Simulation summary

Compound & System & Theory & Remark & Result \\
\hline
pristine W(110) & reaction Mo(C6H6)2 → Mo(C6H6)* + C6H6* at a full inhibitor layer of butanethiol (bound by BuSH → C4H9* + S* + ½ H2; 2.7 per nm²), 1.48 nm² supercell & r²SCAN+rVV10 & not checked against measurements; a spectator ligand has slipped on or left its metal; a structure isn't fully relaxed; the inhibitors move aside, over an unknown barrier & ΔE_rxn (separated reactants → adsorbed products) -1.09 eV \\
amorphous Al3O3N & reaction Al-O + H2O → Al-OH + H-O of one molecule with one Al-O bond, at one 1.84 Å bond picked as typical, with the attacked Al bonded to 3 O and 1 N, and the leaving O to 3 Al at angles of 112° and 141° to the bond & r²SCAN+rVV10 & this method missed its lab check on reaction energies; a learned potential made the glass; other bonds change too; the search is unsure in glasses with a metal; the molecule falls apart with no barrier & ΔE_rxn (vs. free molecule + empty glass, negative = favourable) 0.69 eV \\
SiCl2F(ads) → SiCl2(ads) + F(ads) on NiSi(010) (Ni/Si termination, b < a < c) & - & rev-vdW-DF2 & not checked against measurements & energy of reaction with all species adsorbed separately -0.60 eV \\
reaction Ni(Me-amd)* → Ni(CH3NC(CH3)NCH2)* + H* on Ni-terminated δ-Ni2Si(100) (axes b < a < c) & Me-amd: N,N'-dimethylacetamidinate & RPBE//rev-vdW-DF2 & this method puts whole depositions too far uphill & energy of reaction with all species adsorbed separately 0.35 eV \\
aminated monoclinic HfO2(001), with 3.8 bridging NH2 and 3.8 bridging OH per nm² & reaction BuSH → SBu* + H* (by S-H scission; BuSH = butanethiol), 1.06 nm² cell & optB88-vdW//r²SCAN+rVV10 & not checked against measurements; the slab has a lower form & reaction energy before product desorption, relative to the separated reactants, with the surface annealed -0.71 eV \\
reaction Mo(CH2CHCHCH2)2* + O* → Mo(CH2CHCHCH2)* + CH2CHCH(CH2)O* on the Mo(110) surface & - & RPBE//rev-vdW-DF2 & this method puts whole depositions too far uphill & energy of reaction with all species adsorbed separately 1.76 eV \\
amorphous MoO3 with 4.1 × 10¹⁴ OH/cm² (model of Mo native oxide) & reaction Ru(chd)(CO)3 → C9H7O3Ru* + H* (by C-H scission; Ru(chd)(CO)3 = tricarbonyl(1,3-cyclohexadiene)ruthenium), 1.46 nm² supercell & r²SCAN+rVV10 & not checked against measurements; one patch of a glass that a learned potential made & ΔE_rxn (separated reactants → adsorbed products) -0.69 eV \\
Al(CH3)3Cl* → Al(CH3)2Cl* + CH3* on Al/Sc-terminated Al3Sc(111) & - & optB88-vdW//rev-vdW-DF2 & this method puts whole depositions too far uphill; an adsorbate has partly split & energy of reaction with all species adsorbed separately -0.54 eV \\
reaction C6H6* → cyclo[CCHCHCHCHCH]* + H* on Mo/N-terminated β-Mo2N(001) & - & rev-vdW-DF2 & not checked against measurements & energy of reaction with all species adsorbed separately 0.46 eV \\
OH_ads → H_ads + O_ads on the (211) surface of iridium & - & optB88-vdW//rev-vdW-DF2 & not checked against measurements & energy of reaction with all species adsorbed separately -0.26 eV \\
*SiH4 → *SiH3 + *H on Ru(0001) predosed with oxygen to 7.9 atoms nm⁻² & surface cell area 1.02 nm² & RPBE//rev-vdW-DF2 & not checked against measurements; it may split as it lands & energy of reaction with all species adsorbed separately -0.10 eV \\
fluorinated wurtzite ZnO(10-10), with 11.9 F per nm² & ligand transfer F* + Zn(C2H5)2 → C2H5* + ZnF(C2H5), which hands C2H5 to a top Zn atom (originally bonded to 4 F and 1 O), 1.34 nm² cell & rev-vdW-DF2//r²SCAN+rVV10 & not checked against measurements; other bonds change too; the surface is metastable, as it has a lower form & net reaction energy including product desorption, relative to the separated reactants 0.19 eV; ΔE from separated reactants to adsorbed products, prior to desorption -0.40 eV; desorption energy of the product molecule 0.59 eV \\